First-principles data

compound, symmetry, functional, heat of formation [eV per atom]
BaSn2Ge2, I4/mmm, DFT (r2SCAN), -0.25
Lu4SiGe3O14, "R-3m, no. 166", DFT (r2SCAN), -2.97
AgBi2PO6, "P2/m, no. 10", DFT-LDA, -0.72
Y2In3Ga3N8, "P3m1, no. 156", DFT (PBEsol), -0.50